| Compound | Space group | Case | Theory | Remark | Result |
|---|---|---|---|---|---|
| Ga_Ta in a-Ta50Si20N30 | - | site-averaged | RPBE on r2SCAN geometries | not checked against measurements; a learned potential made the glass; sites were chosen for an easy hop of the host's atom | binding energy to a neighbouring Ta vacancy (positive if they attract) 0.16 eV |
| ferroelectric orthorhombic HfO2 | - | complex of a zirconium-for-hafnium substitution and a scandium-for-hafnium substitution (ZrHf–ScHf), charge 0, spin 1/2, about C1 symmetry, nucleus: Hf with 7 O at 2.03 to 2.24 Å, 2.24 Å from the atom with the most spin | r2SCAN on HSE06 geometries | the electron may be partly the host's own; the isotropic part lacks core polarization | isotropic ¹⁷⁷Hf hyperfine coupling a -15.0 MHz; axial ¹⁷⁷Hf hyperfine coupling b (A∥ = a + 2b) 0.25 MHz |
| magnesium oxide MgO | - | rhodium-for-magnesium substitution (RhMg), ground-state configuration in each charge state | hybrid DFT (HSE06) | the supercell may bias an open shell's anisotropy; not checked against measurements | transition level above the valence band top at a hydrostatic volume change of -1.5% (+1/0) 3.779 eV; transition level above the valence band top at a hydrostatic volume change of +1.5% (+1/0) 3.686 eV; transition level above the valence band top at -2% biaxial strain in the (001) plane in the most favourable orientation (+1/0) 3.602 eV; transition level above the valence band top at +2% biaxial strain in the (001) plane in the most favourable orientation (+1/0) 3.536 eV; transition level above the valence band top at -1% strain under uniaxial stress along [110] in the most favourable orientation (+1/0) 3.680 eV; transition level above the valence band top at +1% strain under uniaxial stress along [110] in the most favourable orientation (+1/0) 3.646 eV |
| gaseous InF3(C2H4) | - | name: (ethylene)trifluoroindium | G0W0@ωB97X-D3(BJ)//ωB97X-D3(BJ) | - | binding energy of occupied level 1 (counted from the highest, with levels of like energy grouped) 12.6 eV |
| layer of atomic O on the Ru/Si-terminated CsCl-type RuSi(110) surface | - | 9.6 O atoms per nm² | RPBE on rescaled rev-vdW-DF2 geometries | the same calculation in rev-vdW-DF2 missed its lab check on pure metals; the layer reconstructs the surface, and other reconstructions may be lower; metastable, as a structure with another adatom moved lies lower | mean adsorption energy per O atom (O taken from gaseous H2O minus H2, negative if exothermic) 0.14 eV |
| amorphous InGaO_x (In/Ga = 1/5) | - | Ga atom (with a share of the trapped electrons; neighbours O at 1.89, 1.89 and 1.91 Å; nearest metal In at 2.58 Å; 3.81 Å from the defect) at an O vacancy holding one H (charge -1; as H on metal; the missing O was bonded to 3 Ga; nearest metals Ga at 1.7 Å, Ga at 1.8 Å, Ga at 2.2 Å, In at 3.2 Å and Ga at 3.4 Å) | DFT (r2SCAN) | not checked against measurements; a learned potential made the glass; metals trap two of the electrons, and in HSE06 such forms are almost never as stable as charge +1; without the cell's charged background, about 0.2 eV higher per unit of positive charge; with the core hole its sign may differ | initial-state Ga 1s binding-energy shift (relative to its element's mean in the defect-free film) -0.42 eV; initial-state Ga 1s binding-energy shift (relative to the same atom without the defect) 0.04 eV |
| O out-diffusion at the Al/Ru-terminated RuAl(110) surface | - | weakest-bound O_ads of 4 per cell (5.3 atoms nm⁻²), starting 2.15–4.3 Å below the surface and ending in the first 2.15 Å below it, both at minimum-energy sites, coadsorbates staying on the surface | rev-vdW-DF2 | not checked against measurements | overall barrier (without zero-point energy) 1.09 eV; zero-point correction to the barrier -0.02 eV; rate prefactor (300 °C) 7.5e+12 s⁻¹ |
| α-cristobalite SiO2(101) with 4.9 single silanols per nm² | - | band of the torsion of OH bonded to Si (one mode per cell) at the reacting site before the step O-Hf(C5H5)2Cl* + H2O → O-Hf(C5H5)2(OH)* + HCl (earlier: HfCp2Cl2 binds at O-H and loses Cl as HCl), 1.6 nm² cell | DFT-PBEsol | such values missed their lab check in r2SCAN+rVV10; less sure, as it couples to atoms that were held | harmonic wavenumber 526 cm-1 |
| subsurface interstitial Cl under the Mo(100) surface | - | 1.3 Cl atoms/nm², most stable site 2.15 to 4.3 Å deep | rev-vdW-DF2 | metastable, as a structure with a displaced host atom lies over 1 eV lower | height of Cl above the clean surface's top atoms -4.11 Å; distance from Cl to the nearest Mo 2.19 Å; Bader charge of Cl -0.90 e |
| zinc-blende SiGe | F-43m | Sb on Si's site next to a vacancy of Si, an ordered alloy, net spin 1 μB at charge 0 and 2 μB at charge -1 | DD-r2SCAN | the same atoms are lower as another defect; the spin is unsure; such values missed their lab check | vertical emission energy if radiative (electron capture at charge 0) 0.55 eV; vertical photoionization energy (electron release from charge -1) 0.74 eV; vertical emission energy if radiative (hole capture at charge -1) 0.36 eV; vertical photoionization energy (hole release from charge 0) 0.55 eV |
| aqueous scission of the scandium–oxygen bond in ScF2(H2O)-OSc(OH)2(H2O) (a molecular model for Sc2O3) by HF in the presence of H3O⁺ | - | route starting with metal binding of the new group, in 1 M pre-associated etchant with 3 extra explicit solvent waters | ωB97M-V/SMD//B3LYP-D4 | this method missed its lab check; includes the metal's uptake of water; the metal may hold too few waters; forms with a further bridge, which can be much lower, were left out | Gibbs energy of the reactant complex relative to the separated reactants (25 °C) -173.9 kJ/mol |
| substitutional Cu on a Si site at the tetragonal MoSi2(110)/bcc Ta(110) coincidence interface | - | solute on the most open Si site, 1.06 nm² per solute atom, 3:7 surface-cell match, 24.7° rotation, Ta strain 1.4% and -3.1% | DFT (r2SCAN) | not checked against measurements; an idealized interface, with no sites tried inside the Ta | segregation energy from a substitutional site in bulk MoSi2 (negative if bound) -0.22 eV |
| AuAl2 | Fm-3m | free-standing 0.35 nm thick (111) film, 3 atomic layers, both faces Al-terminated and cut 0.87 Å above the next Au layer, 300 K, current along [1-21] | DFT (r2SCAN) | not checked against measurements | ballistic conductance per width (Fermi level shifted by -0.2 eV) 4.50 G₀/nm; ballistic conductance per width (Fermi level shifted by -0.1 eV) 4.48 G₀/nm; ballistic conductance per width (Fermi level shifted by +0.1 eV) 4.30 G₀/nm; ballistic conductance per width (Fermi level shifted by +0.2 eV) 3.79 G₀/nm |
| elementary step Si3H8* → SiH3SiH2SiH2* + H* on the Si-precovered (15.8 per nm²) Si-terminated PtSi(011) surface, axes b < a < c | - | 1.58 nm² of surface per periodic cell | optB88-vdW//rev-vdW-DF2 | the same calculation in rev-vdW-DF2 missed its lab check on clean surfaces' barriers; the search may have missed a lower arrangement of the layer | activation barrier from the adsorbed reactant 0.78 eV; energy of the transition state relative to the gas-phase reactant 0.12 eV |
| β-Si3N4(0001) with 6.0 NH2 and 6.0 NH per nm² | - | C atom (in C5H4F3O2, which has no bond to the surface; bonded to H and 2 C) of reacted trifluoroacetylacetone (enol) (split into C5H4F3O2 (with no bond to the surface) and H (on N)), coverage 0.67 per nm² | PBEsol ΔSCF on r2SCAN+rVV10 geometries | not checked against measurements; other products may be lower | core-level C 1s binding-energy shift (relative to C bonded to H and 2 C in gaseous Htfac) -2.83 eV |
| bixbyite Y2O3 | - | complex of a nitrogen-for-oxygen substitution and a calcium-for-yttrium substitution (NO–CaY), charge +2, spin 1, on the Y site with 6 O at a mean 2.28 Å, about C1 symmetry, nucleus: Y with 6 O at 2.16 to 2.63 Å, 3.4 Å from the atom with the most spin | hybrid DFT (HSE06) | - | net spin on the atom (in its Voronoi cell) 0.006 electrons; net s spin on the atom (in its PAW sphere) 0.001 electrons; net p spin on the atom (in its PAW sphere) 0.005 electrons; net d spin on the atom (in its PAW sphere) 0.003 electrons; net f spin on the atom (in its PAW sphere) 0.001 electrons |